| compound | space group | system | theory | remark | result |
|---|---|---|---|---|---|
| Sn2PdAg7Au2 | No. 8 | - | HSE06 | - | calculated band gap 0.00 eV |
| K2NiF4-type SnBa2O4 | - | - | LDA | - | calculated widest gap near the Fermi level 2.808 eV; calculated gap between filled and empty levels 2.808 eV |
| Co2CuAl2 | R-3m | neutral Al vacancy, 35-atom cell, from the pure elements | SevenNet-0 (machine-learned potential) | - | formation energy 1.37 eV |
| FeMnYSi2 | No. 119 | (100) surface, 7.7 Å film | PBEsol+DMFT | - | largest lasting moment of a d shell in the paramagnet 2.998 μB; largest instantaneous moment of a d shell 3.246 μB |
| GaZnIrTi | No. 216 | tin atom occupying a gallium lattice site (Sn_Ga), 1 in 8 | r²SCAN | - | lattice constant a 6.158 Å; mean distance from the doped site to its 8 nearest neighbours 2.751 Å; change in volume per atom 1.725 % |
| rock-salt NbC | Fm-3m | In substituting for Nb, 1 in 16 | TM | doubtful: it includes the strain energy of another functional's geometry | substitution energy 5.18 eV |
| PtRhCo2V2 | No. 6 | - | AM05 | - | density of states within about 0.4 eV of the Fermi level 1.087 states/eV per atom |
| WTa2N3 | No. 143 | neutral nitrogen vacancy defect (Vac_N), 36-atom cell | vdW-DF3-opt1 | - | density of states within about 0.4 eV of the Fermi level 0.347 states/eV per atom |
| TiZr2C2 | No. 12 | neutral carbon vacancy defect (Vac_C) (next to 1 Ti and 5 Zr), 30-atom cell | r²SCAN | - | mean outward shift of the defect site's first shell of neighbours 0.066 Å; largest shift of a host atom 0.088 Å |
| CrP | No. 109 | (100) surface, 7.5 Å film | PET-OMat-S (machine-learned potential) | - | surface energy 2.28 J/m² |
| ordered Hf0.25Zr0.75Sb0.5P0.5 | No. 156 | (11-20) surface, 5.7 Å film | AM05 | - | density of states within about 0.2 eV of the Fermi level 0.303 states/eV per atom |
| Sc7YN8 | No. 225 | neutral scandium vacancy defect (Vac_Sc) (site 1 of 2), 32-atom cell | optB88-vdW | doubtful | net spin moment of the cell 0.164 μB; largest spin moment on one atom 0.022 μB |
| Nb12VTaZr2 | No. 44 | - | r²SCAN | - | volume 18.3 Å³ per atom |
| BiTlNaCs | No. 160 | neutral thallium interstitial (Tl_i), 32-atom cell, from the pure elements | PBEsol | - | formation energy 0.61 eV |
| Zr2Y2O7 | No. 12 | fluorine atom occupying an oxygen lattice site (F_O) (4-fold site), 1 in 21 | PBEsol | - | substitution energy 1.81 eV |
| Ag2Y3Si4 | No. 12 | - | r2SCAN+rVV10+SOC | - | density of states within about 0.4 eV of the Fermi level 0.343 states/eV per atom |